Simulation summary

Q: What does hybrid DFT (HSE06) give for MnPtS2O8 in C2/m, No. 12?
A: The magnetic moment is 0.6 μ_B/atom.

Q: What does DFT (PBEsol) give for the (11-20) facet of heterogenite (HCoO2) in R-3m, No. 166 (slab thickness = 11.4 Å)?
A: The magnetic moment is 0.2 μ_B/atom.

Task: estimate the hybrid DFT (HSE06) result for a (100)-oriented film of ScMnSi (~8 Å thick, indexed on the ordered crystal's axes, outermost Mn replaced by Fe).
Answer: magnetic moment 0.8 μ_B/atom

Task: estimate the DFT (PBEsol) result for the (0001) facet of CrPd3Cu3 in P63/m, No. 176 (slab thickness = 4.4 Å) (remark: not the ground state).
Answer: magnetic moment 0.6 μ_B/atom